{"formula": "amorphous In-Ga-Zn-O (In:Ga:Zn = 3:1:2)", "case": "O atom (bonded to 3 In and 1 Zn; 2.38 Å from the defect) at an O vacancy (charge 0; the missing O was bonded to 2 In, 1 Ga and 1 Zn; nearest metals In at 1.7 Å, Ga at 1.8 Å, In at 2.7 Å, Zn at 2.7 Å and Ga at 3.6 Å)", "xc": "r²SCAN", "remark": "not checked against measurements; a learned potential made the glass; with the core hole its sign may differ", "O 1s BE shift (initial state only) vs. mean O BE of the defect-free film [eV]": -0.24, "initial-state O 1s core-level binding energy shift relative to the same atom in the defect-free structure [eV]": -0.03}
{"formula": "gas-phase dissociative electron attachment e⁻ + BCl2(NEt2) → BCl2⁻ + NEt2", "xc": "CCSD(T)//ωB97X-D3(BJ)", "remark": "not checked against measurements", "thermochemical threshold at 0 K [eV]": 3.98}
{"formula": "H-containing amorphous SiOCN (11 at.% H, simulated as Si40O40N18C10H14)", "case": "reaction Si-C + HCl → Si-Cl + H-C of one molecule with one Si-C bond, pristine host without the molecule, one typical scissile bond (1.88 Å), target Si bearing 2 O and 2 C, leaving-group C attached to 2 H and 2 Si at 106°, 107° and 120° to the scissile bond", "xc": "r²SCAN+rVV10", "remark": "the glass is a bond-switching model", "atoms-in-molecules (AIM) charge on the Si undergoing attack [e]": 3.00, "atoms-in-molecules (AIM) net charge of the leaving carbon [e]": -1.45}
{"formula": "AlH(CH3)2(ads) → AlH(CH3)(ads) + CH3(ads) on the Al-terminated (100) surface of RuAl at a CO precoverage of 11.2 nm⁻²", "case": "A = 1.07 nm²", "xc": "optB88-vdW//rev-vdW-DF2", "remark": "this method puts whole depositions too far uphill; an adsorbed state may be short-lived; the layer rearranges into a higher form than its reference, and a lower one may exist", "reaction energy relative to isolated adsorbed species, without coadsorbate interactions [eV]": 0.93}
{"formula": "amorphous Ga2O3", "case": "Ga atom (bonded to 5 O; 2.45 Å from the defect) at interstitial H (charge -1; as a hydroxyl; nearest metals Ga at 2.4 Å, Ga at 2.5 Å, Ga at 2.7 Å, Ga at 2.7 Å and Ga at 2.8 Å)", "xc": "LAK on r²SCAN geometries", "remark": "such values missed their lab check; a learned potential made the glass; metals trap two of the electrons", "gallium-71 quadrupolar coupling C_Q [MHz]": -10.3}
{"formula": "pristine monoclinic ZrO2(-111)", "case": "Cl atom (bonded to 3 Zr of the surface) of the adsorbed product of the step SiCl3* → SiCl2* + Cl* (earlier: Si2Cl6 dissociates at its bond to SiCl3; SiCl3 = trichlorosilyl), coverage 0.75 × 10¹⁴ cm⁻²", "xc": "HSE06 ΔSCF on r²SCAN+rVV10 geometries", "remark": "its lab check passed, but had no case like this; the product may have lower forms", "binding energy Eb of the chlorine 2p3/2 level with respect to the vacuum level of the surface without adsorbates (calibrated to one measured line) [eV]": 204.30}
{"formula": "silicon vacancy (V_Si) in the vicinity of the Si(111)-SiO2 interface", "case": "4.9 Å from interface 1 into the Si, bonded to 4 Si atoms", "xc": "HISS", "remark": "one site in one model; a nearby site is lower; a lower state of another sort isn't counted; the defect moves or rebonds away from this site; the same calculation in HSE06 missed its lab check", "effective correlation energy U_eff at charge state -1 [eV]": 0.53}
{"formula": "dissociation of adsorbed COH into adsorbed OH and adsorbed carbon on the Si-terminated HfSi(210) surface (axis setting b < c < a)", "xc": "r²SCAN+rVV10//rev-vdW-DF2", "remark": "the same calculation in rev-vdW-DF2 missed its lab check", "forward barrier Ea,fwd, referenced to the adsorbed reactant [eV]": 0.71}